DFT results

Cs2NaVI6 (P-3m1), neutral Cs vacancy, 30-atom cell / r²SCAN / average DOS within approximately ±0.4 eV of the Fermi level: 0.727 states/eV per atom / electron spin polarization in an energy window around EF: 37.52 % / total magnetization of the cell: 5.027 μB / largest local spin magnetic moment μ_spin: 1.867 μB
rhombohedral YbCo₃ (R3̄m) / r²SCAN (remark: 4f moments left out) / average DOS within approximately ±0.4 eV of the Fermi level: 0.786 states/eV per atom / electron spin polarization in an energy window around EF: -69.74 % / largest local spin magnetic moment μ_spin: 1.876 μB
monoclinic Ga₆S₆Te₂Se (C2/m) / rev-vdW-DF2 / average DOS within approximately ±0.4 eV of the Fermi level: 0.254 states/eV per atom
monoclinic VMoS₃Se (Cm) / rev-vdW-DF2 / average DOS within approximately ±0.4 eV of the Fermi level: 0.364 states/eV per atom / electron spin polarization in an energy window around EF: -18.60 % / largest local spin magnetic moment μ_spin: 0.618 μB